DFT results

PBEsol (partly with r2SCAN force constants) + T-matrix and Boltzmann transport predicts that V_N in c-BN (charge +3, no free-carrier scattering, 1e20 defects/cm³) (remark: the same calculation in r2SCAN missed its lab check on dopants that give free carriers; the defect's scattering is probably a little low; a lower structure may have been missed; this charge state may not be the stable one) has a reduction of the lattice thermal conductivity at 300 K of 62 % and an added thermal resistivity at 300 K of 1.9 m K/kW. DFT-r2SCAN gives a Zn atom (bonded to 3 O; to 4 O without the defect; 1.38 Å from the defect) at an O vacancy (charge 0; the missing O was bonded to 2 Ga and 1 Zn; nearest metals Zn at 1.4 Å, Ga at 1.6 Å, Ga at 2.6 Å, Ga at 3.2 Å and Zn at 3.5 Å) in amorphous InGaZnO4 cooled from the melt at 3 K/ps (remark: such values missed their lab check; a learned potential made the glass; the sign means little, as η is near 1) a quadrupole coupling C_Q of ⁶⁷Zn of -8.3 MHz and a field-gradient asymmetry η of 0.97. r2SCAN with spin–orbit coupling gives orthorhombic TaRuTe4 (#31) (r2SCAN structure, axes a < b < c) (remark: without dispersion, so weakly bound layers or chains may lie too far apart) a mean Fermi velocity of 2.76 ×10⁵ m/s. DFT-r2SCAN predicts that the N dopant at the O site of amorphous In-Ga-O with cation ratio In:Ga = 1:5 (at an O site originally bonded to Ga at 1.84 Å, Ga at 1.84 Å, Ga at 1.92 Å, Fermi level at the conduction band minimum, against ½N2 and ½O2) (remark: a learned potential made the glass; not checked against measurements, and a related check on crystals missed; one site in one model) has a formation energy (charge -1) of 3.34 eV. PBEsol ΔSCF on r2SCAN+rVV10 geometries gives a C atom (in CO; bonded to O, and to 3 Cu of the surface) of the adsorbed product of the step Mo(CO)6 → Mo(CO)5* + CO* on clean Cu(111) surface (coverage 1.14 per nm²) (remark: not checked against measurements; the product may have lower forms) a core-level C 1s binding-energy shift (relative to C bonded to O and Mo in gaseous hexacarbonylmolybdenum, after adding the adsorbate-free surface's work function) of -2.73 eV. HSE06 on r2SCAN geometries gives a Zn atom (bonded to 3 O and 1 H; to 4 O without the defect; 1.77 Å from the defect) at an O vacancy holding one H (charge +1; as H on metal; the missing O was bonded to 2 Ga and 1 Zn; nearest metals Ga at 1.9 Å, Zn at 1.9 Å, Ga at 2.4 Å, Ga at 3.7 Å and Zn at 3.9 Å) in amorphous multicomponent oxide with In, Ga and Zn cations in a mole ratio of 1:3:2 (remark: such values missed their lab check; a learned potential made the glass) a quadrupole coupling C_Q of ⁶⁷Zn of 13.0 MHz. PBE0-D3(BJ)//ωB97X-D3(BJ) predicts that gaseous WCl3(OH)⁻ (quartet, anion of: trichloro(hydroxo)tungsten) (remark: the doublet is spin-contaminated, so the true gap may differ much) has an electronic energy of the doublet relative to the quartet of 0.37 eV. B2GP-PLYP-D3(BJ)//ωB97X-D3(BJ) gives the gas-phase dissociation FeBr(CO) → FeBr + CO (remark: not checked against measurements; a ground state's spin is unsure) a bond dissociation energy at 0 K of 1.88 eV. rev-vdW-DF2//r2SCAN+rVV10 gives initially bare TiN(100), after adsorbing 16.8 O per nm² (0.71 nm² cell) (remark: a rebuilt layer, which a real surface needn't reach; the slab may be too thin) a work function of 4.75 eV and a change in work function from the unmodified surface of 1.56 eV. DFT-HSE06 gives a zirconium atom occupying a hafnium lattice site (Zr_Hf) in m-HfO2 (in its lowest form at each charge) (remark: not checked against measurements) a change in formation energy at a hydrostatic volume change of -1.5% (charge 0) of 8 meV, a change in formation energy at a hydrostatic volume change of +1.5% (charge 0) of -9 meV, a change in formation energy at -2% biaxial strain in the (001) plane (charge 0) of 16 meV, a change in formation energy at +2% biaxial strain in the (001) plane (charge 0) of -18 meV, a change in formation energy at -1% strain under uniaxial stress along [100] (charge 0) of 2 meV and a change in formation energy at +1% strain under uniaxial stress along [100] (charge 0) of -3 meV. ωB97M-V//ωB97X-D3(BJ) predicts that the pre-reaction complex of the gas-phase protolysis Zn(C2H5)2 + HN(CH3)2 → Zn(N(CH3)2)(C2H5) + C2H6 (singlet) (remark: not checked against measurements) has an enthalpy at 298 K relative to the separated reactants of -47.6 kJ/mol. ωB97M-V//r2SCAN+rVV10 predicts that the reaction O-H* + Sn(NMe2)4 → O-Sn(NMe2)3* + HNMe2 (first ligand exchange) on a-SiO2 with 4.1 OH/nm² (1.45 nm² cell) (remark: r2SCAN+rVV10 missed its lab check on barriers; no saddle was found; one patch of a glass that a learned potential made; the barrier from the intact adsorbed state is unknown) has an overall barrier (largest rise from any state to a later one, desorption included) of 0.44 eV. ωB97M-V/C-PCM//B3LYP-D4 predicts that the aqueous reaction NH3 + GeH2(GeH3)2 → GeH4 + GeH2(NH2)(GeH3) (undissociated molecules at 1 mol/L in pure water, no explicit solvent) (remark: checked against only a few measurements) has a Gibbs energy of reaction at 25 °C of 38.5 kJ/mol. r2SCAN+rVV10 predicts that antipolar o-HfO2 (Pbca) doped with 3.12 cat.% V and with N on 1.56% of the anion sites (stress-free, one quasi-random Hf31VO63N cell) has a volume per cation site of 32.72 Å³. r2SCAN+rVV10//rev-vdW-DF2 gives the reaction Ru(EtCp)2* → Ru(EtCp)* + (EtCp)* on Ru(0001) precovered with 10.1 H per nm² (1.59 nm² cell) (remark: the same calculation in rev-vdW-DF2 missed its lab check on clean surfaces' barriers; the search may have missed a lower arrangement of the layer; any barrier to entering the layer is left out; DFT didn't follow the whole path) an energy of the transition state relative to the gas-phase reactant of -0.06 eV. r2SCAN on HSE06 geometries predicts that an aluminum atom occupying a titanium lattice site (Al_Ti) in rutile TiO2 (charge 0, spin 1/2, about C1 symmetry, nucleus: O with 2 Ti at 1.92 to 1.94 Å and 1 Al at 1.94 Å, 2.7 Å from the atom with the most spin) (remark: the sign means little, as η is near 1) has a quadrupole coupling eQVzz/h of ¹⁷O of 1.53 MHz. PBEsol on rescaled r2SCAN geometries (VASP) predicts that Ti_Si at the (111) intrinsic stacking fault in cubic Si (#227) (charge 0, relative to its site in the bulk) (remark: not checked against measurements) has a site energy (0.4 Å from the fault's middle, in hexagonal stacking) of -0.088 eV and a site energy (2.8 Å from the fault's middle, in hexagonal stacking) of -0.053 eV. PBE0-D3(BJ)//ωB97X-D3(BJ) predicts that the product complex of the gas-phase protolysis Ir(acac)(CO)2 + N2H4 → Ir(NH2NH)(CO)2 + Hacac (singlet; Hacac: acetylacetone (enol), acac: acetylacetonate) (remark: not checked against measurements) has an enthalpy at 298 K relative to the separated reactants of 28.1 kJ/mol. r2SCAN-D4/SMD//B3LYP-D4 predicts that the aqueous oxidation of the Si-Ge bond of SiH2(OH)-GeH3 (a cluster model of SiGe) by H2O2 (3 further explicit waters, etchant at 1 mol/L, multistep oxidation) (remark: this method missed its lab check; the change with temperature is unreliable; ωB97M-V's barriers for Ge and SiGe are far above those from measured etch rates) has a log10 of the Eyring rate per bond in s⁻¹ (80 °C, 1 mol/L of etchant) of 1.6. ωB97M-V/SMD//B3LYP-D4 with 12 explicit outer waters predicts that the aqueous [Mo(NO3)(H2O)5]²⁺ ion (octahedral, quartet, ligand bound by 1 O; ligand, in any protonation state: nitrate) has a total intrinsic atomic orbital charge on the outer waters of 0.78 e. PBE0-D3(BJ) on r2SCAN+rVV10 geometries predicts that the reaction Si-O + HF → Si-F + H-O of one molecule with one Si-O bond in OSG (SiCOH) with two methyl groups per three Si atoms (modeled as Si27C18O45H54) (at one 1.61 Å bond picked as typical, with the attacked Si bonded to 4 O, and the leaving O to 2 Si at an angle of 145° to the bond) (remark: the same calculation in r2SCAN+rVV10 missed its lab check on reaction energies; the glass is a bond-switching model) has a reaction energy (from the free gas and the empty glass, negative if favourable) of -0.28 eV. a collision-limit estimate on ωB97M(2)//PBE0-D3(BJ) predicts that the gas-phase reaction RuO2 → RuO + O (remark: not checked against measurements; far from the other functionals; spin-orbit coupling is treated only roughly) has a log10 of an upper bound on the high-pressure rate constant in s⁻¹ (200 °C) of -45.8, a log10 of an upper bound on the high-pressure rate constant in s⁻¹ (300 °C) of -34.8 and a log10 of an upper bound on the high-pressure rate constant in s⁻¹ (400 °C) of -27.1. RPBE predicts that Cl on the Al site at the coincidence interface between RhAl(110) and O-terminated α-quartz SiO2(0001) (one solute atom per 1.25 nm², matched at 10:6 surface cells, rotated by 0°, SiO2 strained by 0.9% and -1.1%) (remark: the same calculation in r2SCAN missed its lab check; an idealized interface, with no sites tried inside the SiO2; the partner has distorted; a lower structure may exist; a lower, rearranged form isn't counted; the conductor would break within itself first; the fracture surfaces are metastable; the bare oxygen-rich face may have a lower form) has a Rice-Wang change in the work of separation per solute atom (negative if embrittling) (solute on the RhAl fracture surface) of -3.95 eV. ωB97X-D3(BJ) predicts that the transition state of the gas-phase ligand exchange Rh(CH2CHCHCH2)Cp + AlCl3 → Rh(CH2CHCHCH2)Cl + AlCpCl2 (singlet path, step 1 of 2) has a magnitude of the imaginary frequency of 88 cm-1 and a total Hirshfeld charge on the first reactant's atoms of 0.35 e. ωB97M-V//ωB97X-D3(BJ) gives the gas-phase ion-pair dissociation e⁻ + CH2I2 → CHI2⁺ + H⁻ + e⁻ (remark: not checked against measurements) a thermochemical threshold energy at 0 K of 11.16 eV. r2SCAN on rescaled RPBE geometries predicts that N migration by the interstitial mechanism in Fe (Im-3m) (ferromagnetic) (remark: the same calculation in RPBE missed its lab check on diffusivities; this functional tends to overestimate metals' moments) has a migration barrier for diffusion in three dimensions (without zero-point energy) of 0.96 eV and a migration barrier for diffusion in three dimensions (with zero-point energy from RPBE) of 0.95 eV. transition-state theory on rev-vdW-DF2//r2SCAN+rVV10 predicts that tricarbonyl(cycloheptatriene)molybdenum adsorbed on a full inhibitor layer of (dimethylamino)trimethylsilane (bound by SiMe3(NMe2) + H* → SiC3H9* + C2H7N; 2.7 per nm²) on amorphous Al2O3 with 7.2 OH per nm² (1.11 nm² cell, gas at 10 Pa) (remark: not checked against measurements; one patch of a glass that a learned potential made; the slab has a lower form; with estimated vibrations) has a log10 of the equilibrium fractional coverage by the intact molecule, ignoring reactions (250 °C) of -8.0. HSE06 on r2SCAN geometries gives a Zn atom (bonded to 4 O; 2.32 Å from the defect) at interstitial H (charge +1; as a hydroxyl; nearest metals Zn at 2.3 Å, In at 2.6 Å, In at 2.6 Å, Zn at 2.6 Å and In at 2.9 Å) in amorphous In-Zn mixed oxide with a molar In-to-Zn ratio of 2:1 (remark: such values missed their lab check; a learned potential made the glass) a quadrupole coupling C_Q of ⁶⁷Zn of -12.0 MHz. DFT-PBEsol gives t-HfO2:Al (P42/nmc) with 6.25% Al on the cation sublattice and 1.56% charge-compensating V_O on the O sublattice (clamped to the polar phase's (111) plane at +2% biaxial strain, in its own lowest orientation, one quasi-random Hf30Al2O63 cell) (remark: not checked against measurements; the tetragonal cell is distorted, and is tetragonal only on average) a shortest edge of the pseudocubic cell of 5.065 Å, a middle edge of the pseudocubic cell of 5.070 Å and a longest edge of the pseudocubic cell of 5.225 Å. scalar-relativistic PBE0 gives a single gas-phase pair of neutral Zr and Pd atoms (lowest electronic state found, head-on collision, by centre-of-mass energy) (remark: not checked against measurements) a distance of closest approach (at 1000 eV) of 0.680 Å and a distance of closest approach (at 3000 eV) of 0.4809 Å. ωB97M-V//ωB97X-D3(BJ) predicts that gaseous Mo(CH3O)(OH)Cl2 has a ground-state spin multiplicity of 3. transition-state theory on optB88-vdW//r2SCAN+rVV10 gives the reaction [C2H5O]* + Ru(EtCp)2 → EtCp* + [C2H5O]Ru(EtCp) (Ru(EtCp)2 = bis(ethylcyclopentadienyl)ruthenium) at a full inhibitor layer of ethanol (bound by EtOH → C2H5O* + ½ H2; 5.9 per nm²), less one molecule per cell, on bare Mo(110) (1.54 nm² cell, gas at 10 Pa) (remark: not checked against measurements; a lower path may exist; from a constrained structure, not a true saddle; the final products' energy is unknown; the reference layer relaxed to a lower form; with estimated vibrations) a log10 of the net rate per site in s⁻¹, ignoring competing reactions (150 °C) of -42.2, a log10 of the net rate per site in s⁻¹, ignoring competing reactions (250 °C) of -34.4 and a log10 of the net rate per site in s⁻¹, ignoring competing reactions (350 °C) of -29.1.